First-principles data

formula; space group; system; method; remark; migration barrier in all three dimensions [eV]; energy of the highest solute–vacancy exchange transition state above the lowest-energy solute–vacancy pair [eV]; impurity–vacancy binding energy (positive if attractive) [eV]
Ir; Fm-3m; Mo migration by the vacancy mechanism, on Ir's site, paired with a vacancy of Ir; PBEsol on r2SCAN geometries; "not checked against measurements; a lower, disordered structure isn't counted"; 2.94; 2.94; -0.14